r2SCAN+rVV10 predicts that AgSbS [Pnma] has a bulk modulus B of 50 GPa.
r2SCAN gives Ti₆₃Bi [Fmm2] a bulk modulus B of 117 GPa.